At the DFT-LDA level, GeSb2SeTe3 (Cm) shows a calculated minimum direct energy gap of 0.195 eV. According to PBE0@PBE, Al₂GaP₃ (I4̄m2) (under biaxial strain of +1% in the (100) plane) has a calculated minimum direct energy gap of 3.212 eV. At the SCAN level, Al₃In₅N₈ (C2/m) ((010) biaxial strain, ε∥ = +1%, ε⊥ = 0) shows a calculated minimum direct energy gap of 1.488 eV. According to GFN1-xTB (tight binding), 14H-SiC (P3m1) (under uniaxial strain of -0.8% in the [11̄00] direction) has a calculated minimum direct energy gap of 2.885 eV. When unstrained SiC (cubic, F-43m) is measured, the smallest direct gap is 6.0 eV (300 K).